formula  system  theory  remark  result
SiBr2Cl2* → SiBrCl2* + Br* on Si-terminated TiSi(210) (b < c < a)  -  harmonic transition-state theory on rev-vdW-DF2  this method missed its lab check on barriers; the saddle is mainly another motion than the bond's breaking  log10 of the rate constant of the forward reaction in s⁻¹ at 200 °C 10.5; log10 of the rate constant of the forward reaction in s⁻¹ at 300 °C 10.8; log10 of the rate constant of the forward reaction in s⁻¹ at 400 °C 11.1; log10 of the site-normalized backward rate constant in s⁻¹ at unit coverages, 300 °C -6.0; log10 of the reaction probability per incident gas molecule at 300 °C -0.4
Al–ligand bond scission in Al(CH3CH(CH2)CH3)Cl* yielding AlCl* and CH3CH(CH2)CH3* on the Al/Ni-terminated (110) surface of NiAl  -  harmonic transition-state theory on r2SCAN+rVV10//rev-vdW-DF2  the same calculation in rev-vdW-DF2 missed its lab check on barriers  log10 of the rate constant of the forward reaction in s⁻¹ at 200 °C 5.7; log10 of the rate constant of the forward reaction in s⁻¹ at 300 °C 6.8; log10 of the rate constant of the forward reaction in s⁻¹ at 400 °C 7.6; log10 of the site-normalized backward rate constant in s⁻¹ at unit coverages, 300 °C 11.0
the reaction cyclo[CCH(O)CHCH2CHCH]* → cyclo[CCH(O)CHCHCHCH]* + H* on Ir(211)  -  harmonic transition-state theory on optB88-vdW//rev-vdW-DF2  the same calculation in rev-vdW-DF2 missed its lab check on barriers  log10 of the rate constant of the forward reaction in s⁻¹ at 200 °C 7.6; log10 of the rate constant of the forward reaction in s⁻¹ at 300 °C 8.7; log10 of the rate constant of the forward reaction in s⁻¹ at 400 °C 9.4; log10 of the site-normalized backward rate constant in s⁻¹ at unit coverages, 300 °C 4.3
reaction Ru(EtCp)(dmpd)* → Ru(CH3C(CH)CHC(CH2)CH3)(EtCp)* + H* on Ru(0001) precovered with 0.6 (EtCp) per nm²  1.59 nm² cell, dmpd: 2,4-dimethylpentadienyl  harmonic transition-state theory on optB88-vdW//rev-vdW-DF2  the same calculation in rev-vdW-DF2 missed its lab check on clean surfaces' barriers; may be too fast, as any rise to the separated fragments isn't counted  log10 of the rate constant of the forward reaction in s⁻¹ at 200 °C 9.3; log10 of the rate constant of the forward reaction in s⁻¹ at 300 °C 9.9; log10 of the rate constant of the forward reaction in s⁻¹ at 400 °C 10.3
AlI4* ⟶ AlI3* + I* at the Al-terminated (110) facet of γ-phase TiAl  -  harmonic transition-state theory on rev-vdW-DF2  this method missed its lab check on barriers; a reactant or product has no intact minimum  log10 of the rate constant of the forward reaction in s⁻¹ at 200 °C 11.8; log10 of the rate constant of the forward reaction in s⁻¹ at 300 °C 11.8; log10 of the rate constant of the forward reaction in s⁻¹ at 400 °C 11.9
reaction Hacac* → acac* + H* on Al/Co-terminated CoAl(110)  Hacac: acetylacetone (enol), acac: acetylacetonate  harmonic transition-state theory on rev-vdW-DF2  this method missed its lab check on barriers  log10 of the rate constant of the forward reaction in s⁻¹ at 200 °C 12.1; log10 of the rate constant of the forward reaction in s⁻¹ at 300 °C 12.3; log10 of the rate constant of the forward reaction in s⁻¹ at 400 °C 12.4; log10 of the site-normalized backward rate constant in s⁻¹ at unit coverages, 300 °C 1.9; log10 of the reaction probability per incident gas molecule at 300 °C 0.0
the reaction WBr* + H* → W* + HBr* on W(110)  -  harmonic transition-state theory on RPBE//rev-vdW-DF2  a lower minimum lies just before the saddle  lg(kf/s⁻¹) at 200 °C, site-normalised, unit coverages -16.0; lg(kf/s⁻¹) at 300 °C, site-normalised, unit coverages -10.8; lg(kf/s⁻¹) at 400 °C, site-normalised, unit coverages -7.1
HCl(ads) → Cl(ads) + H(ads) over Rh(111) at 7.9 nm⁻² CO precoverage  1.01 nm² cell  harmonic transition-state theory on optB88-vdW//rev-vdW-DF2  the same calculation in rev-vdW-DF2 missed its lab check on clean surfaces' barriers  log10 of the rate constant of the forward reaction in s⁻¹ at 200 °C 11.8; log10 of the rate constant of the forward reaction in s⁻¹ at 300 °C 12.0; log10 of the rate constant of the forward reaction in s⁻¹ at 400 °C 12.2; log10 of the site-normalized backward rate constant in s⁻¹ at unit coverages, 300 °C 5.5